First-principles data

a-SiO₂ with a surface OH coverage of 4.1 per nm², tetrakis(dimethylamido)hafnium adsorbed on a full inhibitor layer of benzotriazole (bound by benzotriazole + OH* → C6H4N3* + H2O; 2.1 per nm²), supercell area 1.45 nm², p_gas = 10 Pa | transition-state theory on rev-vdW-DF2//r2SCAN+rVV10 (remark: not checked against measurements; one patch of a glass that a learned potential made; the slab has a lower form; with estimated vibrations) | log10 θ_eq of the intact molecule at 250 °C, neglecting reactions: -8.6
amorphous InGaZnO4 of low density (5.24 g/cm³), O atom (bonded to 3 In and 1 Zn; 2.53 Å from the defect) at an O vacancy holding one H (charge +1; as H on metal; the missing O was bonded to 2 In and 2 Zn; nearest metals In at 2.0 Å, Zn at 2.2 Å, In at 2.2 Å, Zn at 2.3 Å and Ga at 3.4 Å) | DFT-r2SCAN (remark: such values missed their lab check; a learned potential made the glass) | electric quadrupole coupling constant C_Q of the O-17 nucleus: 2.23 MHz | EFG asymmetry parameter η: 0.65
the reaction BH* → B* + H* on Ru(0001) | harmonic transition-state theory on rev-vdW-DF2 (remark: this method missed its lab check on barriers) | log10(k_f/s⁻¹) at 200 °C: 10.3 | log10(k_f/s⁻¹) at 300 °C: 10.7 | log10(k_f/s⁻¹) at 400 °C: 11.1 | lg(k_rev/s⁻¹) at 300 °C, site-normalised, unit coverages: 10.1
fluorinated m-HfO₂(-111) with 18.3 F/nm², reaction Hf* + F* + HBr(g) → HfBr* + HF(g) at a top Hf atom (originally bonded to already come out onto the surface, 6.3 Å from its site, and has 6 F), 1.31 nm² supercell with the surface rebuilt | ωB97M-V//r2SCAN+rVV10 (remark: not checked against measurements; the surface has many rebuilt forms, and lower ones may exist; the surface is metastable, as it has a lower form) | ΔE_uptake of the ligand: -0.03 eV
CH₃NC/Mo(111) | r2SCAN+rVV10//rev-vdW-DF2 (remark: the same calculation in rev-vdW-DF2 missed its lab check) | formation energy w.r.t. CH₄(g) + NH₃(g) + H₂(g): 1.65 eV
a-GaZnO (Ga:Zn = 2:1), Ga atom (neighbours O at 1.85, 1.86, 1.99, 2.02 and 2.05 Å; nearest metal Ga at 2.72 Å; 2.43 Å from the defect) at an O vacancy (charge +1; the missing O was bonded to 2 Ga and 1 Zn; nearest metals Ga at 1.9 Å, Zn at 2.3 Å, Ga at 2.4 Å, Ga at 2.9 Å and Ga at 3.3 Å) | LAK on r2SCAN geometries (remark: not checked against measurements; a learned potential made the glass; the isotropic part lacks core polarization; this form is never the stable one in HSE06) | isotropic component of the ⁶⁹Ga hyperfine coupling tensor: 36.5 MHz | smallest-magnitude ⁶⁹Ga A-tensor principal value: 33.7 MHz | intermediate-magnitude ⁶⁹Ga A-tensor principal component: 33.7 MHz | ⁶⁹Ga hyperfine principal value (largest in magnitude): 42.1 MHz
otherwise H-saturated Si(110), reaction Ga(C2H5)3(g) → Ga(C2H5)2* + C2H5* (dissociative adsorption) at two bonded surface atoms (bare Si and bare Si), surface supercell of 1.25 nm² | r2SCAN+rVV10 | ZPE contribution to the adsorption energy of the precursor state before reaction: 0.01 eV | zero-point energy correction to the reaction energy from the separated reactants to the product: 0.05 eV